Crystal, Space group, System, Functional, Result
Sn₂Si₃C₄Ge, R3m, pressure: 6 GPa, PBEsol, lowest Γ-point phonon frequency excluding acoustic modes (imaginary reported as negative) 61.75 cm-1
W3Ta8Mo, Immm, at 4 GPa, r2SCAN, distance from W to its farthest first-shell neighbor 2.824 Å; relative volume change -1.630 %
K₄PtP₂S₈, P1̄, -, PBEsol, G_VRH 7.44 GPa; Hill Young's modulus EH 19.09 GPa; VRH Poisson's ratio 0.282; vL (polycrystal) 2.923 km/s; polycrystalline shear wave velocity 1.609 km/s
Ga2AlPAs2, I-4m2, -0.8% biaxial strain in the (001) plane, r2SCAN, "lowest Γ-point phonon frequency excluding acoustic modes (imaginary reported as negative) 83.00 cm-1; mean κ_lat (T = 300 K) 46.58 W/m-K; lattice contribution to the thermal conductivity normal to the c axis at 300 K 51.54 W/m-K; κl,avg (300 K, no isotope scattering) 47.85 W/m-K"